Simulation summary

Calculations on GaGe2Si4As (R3m) (temperature: 300) with HSE yield a lattice thermal conductivity (LTC) along the highest-LTC direction, HSE06-BTE, 300 K of 60.58 W/m-K, a HSE06-BTE average κ_lat at 300 K with no isotope scattering of 60.46 W/m-K, a proportion of heat-carrying phonon scattering due to 4-phonon interactions at 300 K (Peierls-Boltzmann equation, HSE06 hybrid functional) of 9.2 %, a mean free path above which phonons carry half of the heat at 300 K (Boltzmann transport, HSE06) of 257.2 nm, a 300 K lattice thermal conductivity (LTC) along a from the Peierls–Boltzmann equation using HSE06 of 60.58 W/m-K and a κ_lat along the b axis at 300 K from the phonon Boltzmann equation in HSE06 of 60.58 W/m-K.